aqueous [TiO(C2H4NO2)2(OH)]⁻, octahedral, singlet, ligand bound by 2 amine N and 2 carboxyl O; ligand, in any protonation state: glycinate by ωB97M-V/SMD//B3LYP-D4 with 12 explicit outer waters => combined IAO charge of all outer-sphere H2O molecules -0.40 e
aqueous [Ga(C6H4O2)3]³⁻, octahedral, singlet, ligand bound by 6 phenolic O; ligand, in any protonation state: catecholate by ωB97M-V/SMD//B3LYP-D4 with 12 explicit outer waters => combined IAO charge of all outer-sphere H2O molecules -0.68 e
[Rh(NH3)(H2O)5]³⁺ in aqueous solution, octahedral, singlet by ωB97M-V/SMD//B3LYP-D4 with 12 explicit outer waters => combined IAO charge of all outer-sphere H2O molecules 0.89 e
Ti(C7H5O3)(OH)(H2O)3²⁺ (aq), octahedral, singlet, ligand bound by 1 carboxyl O and 1 phenolic O, protonated at carboxyl O; ligand, in any protonation state: salicylate by ωB97M-V/SMD//B3LYP-D4 with 12 explicit outer waters => combined IAO charge of all outer-sphere H2O molecules 0.79 e
aqueous [ReO3(C2H4O2)(OH)], trigonal bipyramidal, singlet, ligand bound by 1 carboxyl O, protonated at carboxyl O; ligand, in any protonation state: acetate by ωB97M-V/SMD//B3LYP-D4 with 12 explicit outer waters => combined IAO charge of all outer-sphere H2O molecules 0.18 e
[Ge(C4H4O6)(H2O)] dissolved in water, trigonal pyramidal, singlet, ligand bound by 1 alcohol O and 1 carboxyl O, protonated at alcohol O and carboxyl O; ligand, in any protonation state: L-tartrate by ωB97M-V/SMD//B3LYP-D4 with 12 explicit outer waters => combined IAO charge of all outer-sphere H2O molecules 0.09 e
[Hf(C7H4O3)(OH)2(H2O)3] dissolved in water, capped trigonal prismatic, singlet, ligand bound by 1 carboxyl O and 1 phenolic O; ligand, in any protonation state: salicylate by ωB97M-V/SMD//B3LYP-D4 with 12 explicit outer waters => combined IAO charge of all outer-sphere H2O molecules 0.12 e